- bare TiN (100) substrate, surface Ti atom (bonded to 5 N, and to O of the adsorbate; 0.1 Å below the adsorbate-free surface's top heavy atom) beside intact adsorbed SiMe3(OEt), coverage 0.86 per nm²: r²SCAN+rVV10 shortest Ti–N bond length 2.06 Å, longest Ti–N bond length 2.13 Å, Ti–O bond length to the adsorbate 2.40 Å